{"compound": "orthorhombic TaPd2 intermetallic", "space_group": "Immm", "system": "gallium-on-palladium substitution, 1 out of 18", "method": "r2SCAN-L", "remark": "doubtful: it includes the strain energy of another functional's geometry", "substitution energy [eV]": 0.16}
{"compound": "tetragonal Sc2Pt3CuSi4 (scandium platinum copper silicide)", "space_group": "P-4m2", "system": "silver-on-platinum substitution (12-fold site), 1 out of 12", "method": "r²SCAN", "D(E) averaged from about 0.4 eV below to about 0.4 eV above EF [states/eV per atom]": 0.401}
{"compound": "Fe3ZnC", "space_group": "Pm-3m", "system": "Au substituting for Zn, 1 in 8", "method": "AM05", "remark": "doubtful", "total spin magnetic moment of the cell [Bohr magnetons]": 34.86}
{"compound": "hexagonal TiAgIn intermetallic", "space_group": "P6_3/mmc", "method": "r²SCAN", "lattice parameter a [Å]": 4.674, "unit cell dimension c [Å]": 5.900, "crystallographic density Dx [g/cm^3]": 8.051, "average nearest-neighbor distance ⟨dNN⟩ [Å]": 2.782, "separation of the closest pair of atoms [Å]": 2.698}